Simulation summary

Task: estimate the rev-vdW-DF2 result for MgCp2 adsorbed on bare cubic TaN(100), distorted (coverage 0.65 per nm², intact) (remark: the same calculation in r2SCAN+rVV10 missed its lab check; partly dissociated, with a bond stretched by over 18%; the thin slab distorts; the surface is metastable, as it has a lower form).
Answer: adsorption energy (negative if bound) -1.75 eV

Task: estimate the r2SCAN+rVV10 result for acetic acid adsorbed on bare zinc-blende ZnS(110) (coverage 0.82 per nm², intact) (remark: this method missed its lab check).
Answer: adsorption energy (negative if bound) -1.09 eV